Calculated properties

[hybrid DFT (HSE06)] KBrCl2 in R-3m: calculated E_g^dir = 3.942 eV, reciprocal of the direction-averaged inverse hole effective mass = 2.050 m_0, single-crystal elastic constant C11 = 11.70 GPa, single-crystal elastic constant C12 = 12.69 GPa, single-crystal elastic constant C13 = 7.17 GPa, single-crystal elastic constant C33 = 24.69 GPa